First-principles data

HfSnPtS6, Sb substituting for Pt in a sheet, 1 in 4 by HSE (remark: doubtful) -> net μ<sub>spin</sub> per cell 1 Bohr magnetons
Ca<sub>6</sub>Ag<sub>16</sub>N (space group Im-3m), neutral Ag vacancy (VAg) (6-fold site), 46-atom supercell, elemental reference states by LDA (remark: doubtful: it includes the strain energy of another functional's geometry) -> energy of formation 1.0 eV
Hf<sub>2</sub>Ta<sub>3</sub>Nb<sub>2</sub>C<sub>7</sub> (space group R-3m) by HSE -> density of states within about 0.4 eV of the Fermi energy 0.230 states/eV per atom
MgPdCuO<sub>4</sub> (space group Imma), neutral Pd vacancy (VPd), calculated in a cell of 28 atoms by r²SCAN -> average displacement of first-nearest-neighbor atoms away from the defect site 0.211 Å, maximum change in position of a host atom 0.440 Å